First-principles data

PbCdSnS3 (lead cadmium tin sulfide) in P3m1, #156
functional: DFT-PBEsol
volume: 22.9 Å3/atom

Sc3InN4 (scandium indium nitride) in I4/mmm, #139, 4.5 GPa
functional: evGW@r²SCAN
calculated E_gap: 1.91 eV

Ba3SrCo2Pd2N2 in Fmmm
functional: DFT-r2SCAN
remark: doubtful: the cell and its end members may not have kept one structure
enthalpy of mixing ΔH_mix from the P4/mmm end members Sr2CoPdN and Ba2CoPdN: 10.84 meV atom⁻¹

SrPdH6 (strontium palladium hydride) in R-3m, #166
functional: RPA@r²SCAN
formation energy per atom: -0.23 eV/atom

intermetallic WNb2Al9 in Fmmm, #69
functional: PET-MAD-S 1.6 (machine-learned potential)
lowest zone-center optical phonon frequency (negative if imaginary): 96.56 cm-1

Al4 As1 S3 in I4/mmm, #139
functional: DFT (LDA)
volume: 16.8 Å3/atom

intermetallic LiLuNiSn in F-43m, #216, -2% biaxial strain parallel to (001)
functional: DFT-r2SCAN
volume: 16.1 Å3/atom

CdTl4P4S in R3m, at 1.5 GPa
functional: SevenNet-l3i5 (machine-learned potential)
lowest zone-center optical phonon frequency (negative if imaginary): 25.28 cm-1

ScAgF4 (scandium silver fluoride) in P4/mmm, #123
functional: DFT-PBEsol
elastic stiffness c33: 166.1 GPa
elastic stiffness c44: 16.88 GPa
ν (Hill average): 0.348
v_L (polycrystal): 5.358 km s⁻¹
shear sound speed (polycrystalline): 2.590 km s⁻¹
θ_D from the mean sound velocity: 373.2 K

intermetallic Ti3Pb in P63/mmc, #194
functional: DFT-HSE06
volume: 18.2 Å3/atom

Sr2GeO4 (strontium orthogermanate) in Ama2, #40, biaxially strained by -3% in the (010) plane, cell otherwise fixed
functional: rigid-ion Morse (force field)
strain energy: 15.05 meV atom⁻¹
mean biaxial stress (tension positive): -5.419 GPa

CaIn2Se4 (calcium indium selenide) in I422, #97
functional: r²SCAN+D3(BJ)-ATM
formation energy per atom: -1.09 eV/atom

chalcopyrite-type zinc silicon phosphide
functional: DFT-HSE06
calculated direct band gap: 2.028 eV
measured: smallest direct gap = 2.96 eV (chalcopyrite, 298 K, at Gamma)

Au2CoSnS4 (gold cobalt tin sulfide) in I-42m, #121
functional: DFT (LDA)
N(E) within ~0.2 eV of E_F: 0.629 states/eV per atom

CaGaAlSe2S2 in P21, +0.8% biaxial strain in the (010) plane
functional: r²SCAN+D3(BJ)-ATM
strain energy: 1.135 meV atom⁻¹
mean biaxial stress (tension positive): 0.926 GPa

Mg2ZnCdSn2O8 in Imm2
functional: DFT-r2SCAN
formation energy per atom: -2.07 eV/atom

Zr2PdN (zirconium palladium nitride) in P63/mmc, #194
functional: DFT-r2SCAN
N(E) within ~0.2 eV of E_F: 0.791 states/eV per atom

Ti5Mo3 in P4/mmm
functional: PET-MAD-S 1.6 (machine-learned potential)
lowest zone-center optical phonon frequency (negative if imaginary): 48.30 cm-1

Gd3ScO (gadolinium scandium oxide) in Pm-3m, #221, +1.2% biaxial strain parallel to (001)
functional: HISS
remark: not the ground state
net magnetic moment μ: 4.97 Bohr magnetons per atom

BaPbZnO2Br2 in Cm
functional: r²SCAN+rVV10
calculated E_gap: 3.26 eV

Rb2TiF6 (rubidium hexafluorotitanate) in Fm-3m, #225
functional: DFT-PBEsol
median energy of optical excitations: 11.36 eV

intermetallic AgCu2Al2 in Cm, #8
functional: DFT (LDA)
remark: doubtful: it includes the strain energy of another functional's geometry
formation energy per atom: -0.13 eV/atom

γ-InSe in R3m, at 3 GPa
functional: evGW0@r²SCAN
calculated direct band gap: 1.430 eV
measured: InSe (rhombohedral, R3m) at ambient pressure: smallest direct gap = 1.35 eV

Hf2 P1 Si1 Te2 in P-4m2, #115
functional: r²SCAN+D3(BJ)
lattice parameter a: 3.638 Å
c-axis lattice parameter: 10.02 Å
density: 8.401 g/cm3
mean nearest-neighbor separation: 2.738 Å

Al4 B1 P5 in R3m, #160
functional: DFT-PBEsol
remark: doubtful
electron effective mass m*: 0.22 m0

CaPtAl2 in R3m
functional: DFT-PBEsol
N(E) within ~0.2 eV of E_F: 0.409 states/eV per atom
mean magnitude of the group velocity on the Fermi surface: 6.917 10⁵ m/s
Hill-averaged shear modulus G_H: 42.97 GPa
Hill Young's modulus E_H: 107.0 GPa
elastic stiffness c11: 178.3 GPa
elastic stiffness c12: 68.20 GPa

SnS2 in P21
functional: DFT-HSE06
calculated E_gap: 2.63 eV
measured: SnS2 (P-3m1): band gap = 2.2 eV (n-type)

intermetallic TaWPd2 in P4mm, #99
functional: DFT-PBEsol
remark: doubtful: the cell is unstable against strain in DFT
elastic stiffness c11: 252.9 GPa
elastic stiffness c12: 306.7 GPa
elastic stiffness c13: 185.8 GPa
elastic stiffness c33: 362.5 GPa
elastic stiffness c44: 72.58 GPa

TiMo2AlC2 MAX phase
functional: PET-MAD-S 1.6 (machine-learned potential)
Hill-averaged shear modulus G_H: 106.9 GPa
Hill Young's modulus E_H: 268.9 GPa
elastic stiffness c11: 309.4 GPa
elastic stiffness c12: 95.03 GPa
elastic stiffness c13: 139.4 GPa
elastic stiffness c33: 297.5 GPa

Br1 F2 Na1 in P63/mmc, #194, 16 GPa
functional: DFT-PBEsol
calculated E_gap: 0.42 eV

intermetallic V4Ni in C2/m, #12
functional: DFT-PBEsol
N(E) within ~0.2 eV of E_F: 1.117 states/eV per atom

intermetallic V2AuCu in P4mm, #99
functional: SOGGA11
lowest zone-center optical phonon frequency (negative if imaginary): 125.4 cm-1